formula, system, functional, remark, energy relative to the AbBcA BcCaB stacking [meV per unit cell], interlayer separation measured between the facing planes of atoms [Å], dipole potential step (upper vacuum relative to lower vacuum) [mV], interlayer shear mode of rigid layers [cm⁻¹], wavenumber of the rigid-layer breathing mode [cm⁻¹]
bilayer of α-In2Se3-type Ga2Te3 (fourfold side down) in AbBcA CaAbC stacking, "sites lettered from the bottom, anions in capitals", DFT (LDA), "not checked against measurements; rough, as the gap is nearly or fully closed; a layer's own planes slip at some shifts, so it may keep its form only by symmetry", 21.10, 3.144, -847.7, 12.9, 22.5